Computed values

At the DFT (r2SCAN) level, a-Zn0.72Sn0.16Al0.12O1.22 (remark: a learned potential made the glass) shows an ε_s of 12.779.
According to hybrid DFT (HSE06), interstitial O in a-O-Zr-Si (16.7 at.% Zr and 16.7 at.% Si, balance O) (remark: this method missed its lab check; a learned potential made the glass) has a standard deviation of the vertical +1 → 0 trap level above the valence band edge, taken over sites of 0.39 eV and a standard deviation of the vertical -1 → -2 trap level above the valence band edge, taken over sites of 0.50 eV.